{"compound": "Ti3C", "space_group": "Cmmm", "method": "hybrid DFT (HSE06)", "electronic density of states near the Fermi level (within about 0.2 eV) [states/eV per atom]": 0.476, "mean Fermi speed [10⁵ m/s]": 3.909}
{"compound": "VWCN", "space_group": "P3m1", "system": "uniaxial [11-20] strain of -0.8%", "method": "rev-vdW-DF2", "electronic density of states near the Fermi level (within about 0.2 eV) [states/eV per atom]": 0.214, "mean Fermi speed [10⁵ m/s]": 2.708}